Computed values

Th2Mn3Si (R-3m) / r2SCAN meta-GGA / enthalpy of formation -0.2 eV/atom